Simulation summary

| Formula | Symmetry | Theory | Atomic volume [Å³ per atom] |
|---|---|---|---|
| Sr3SeTe2 | P-3m1 | r2SCAN | 35.3 |